Q: What does r²SCAN+D3(BJ) give for neutral Ta$_\text{Mo}$ in VMo$_2$TaS$_8$ in No. 44 (supercell size: 24 atoms)?
A: The mean outward NN displacement Δr around the defect is 0.022 angstrom and the largest atomic shift in the host crystal is 0.024 angstrom.

Task: estimate the r²SCAN result for neutral V$_\text{Ti}$ in D019 titanium trialuminide (supercell size: 48 atoms).
Answer: mean outward NN displacement Δr around the defect -0.046 angstrom and largest atomic shift in the host crystal 0.053 angstrom

Q: What does r²SCAN give for neutral V$_\text{C}$ (next to 3 Nb and 3 Ta) in Ti$_2$TaNbC$_2$ in No. 156 (supercell size: 48 atoms)?
A: The mean outward NN displacement Δr around the defect is 0.022 angstrom and the largest atomic shift in the host crystal is 0.053 angstrom.

Q: What does r²SCAN give for a neutral Ti vacancy (next to 6 Rh and 8 Ti) in Ti2Rh in Cmcm (36-atom cell)?
A: The mean outward NN displacement Δr around the defect is -0.013 angstrom and the largest atomic shift in the host crystal is 0.117 angstrom.

Q: What does r²SCAN+D3(BJ) give for neutral V$_\text{Y}$ (9-fold site) in Y$_2$I$_3$ in No. 12 (supercell size: 30 atoms)?
A: The mean outward NN displacement Δr around the defect is -0.003 angstrom and the largest atomic shift in the host crystal is 0.101 angstrom.

Q: What does r²SCAN give for neutral V$_\text{Ta}$ in Hf$_2$TaGe$_2$ in No. 127 (supercell size: 30 atoms)?
A: The mean outward NN displacement Δr around the defect is -0.024 angstrom and the largest atomic shift in the host crystal is 0.131 angstrom.

Task: estimate the r²SCAN result for neutral V$_\text{Ba}$ in Cs$_2$BaThS$_4$ in No. 10 (supercell size: 32 atoms).
Answer: mean outward NN displacement Δr around the defect 0.095 angstrom and largest atomic shift in the host crystal 0.168 angstrom

Task: estimate the r²SCAN result for neutral B$_\text{Fe}$ (next to 4 B, 1 Co, 3 Fe and 7 Ni) in Fe$_4$CoNi$_3$B$_4$ in No. 38 (supercell size: 36 atoms).
Answer: mean outward NN displacement Δr around the defect -0.020 angstrom and largest atomic shift in the host crystal 0.221 angstrom

Q: What does r²SCAN give for a neutral N vacancy (site 3 of 3) in Ga6N5P in R3 (24-atom cell)?
A: The mean outward NN displacement Δr around the defect is -0.040 angstrom and the largest atomic shift in the host crystal is 0.109 angstrom.

Q: What does r²SCAN give for neutral Mg$_\text{Cu}$ in MgScCu$_2$Ga$_2$ in No. 164 (supercell size: 36 atoms)?
A: The mean outward NN displacement Δr around the defect is 0.066 angstrom and the largest atomic shift in the host crystal is 0.201 angstrom.

Task: estimate the r²SCAN result for neutral V$_\text{Al}$ in La$_3$CoAl$_3$Sn$_2$ in No. 157 (supercell size: 27 atoms).
Answer: mean outward NN displacement Δr around the defect 0.033 angstrom and largest atomic shift in the host crystal 0.385 angstrom

Q: What does r²SCAN give for a neutral Sr vacancy in SrMoNiP2 in I-4m2 (25-atom cell)?
A: The mean outward NN displacement Δr around the defect is 0.010 angstrom and the largest atomic shift in the host crystal is 0.190 angstrom.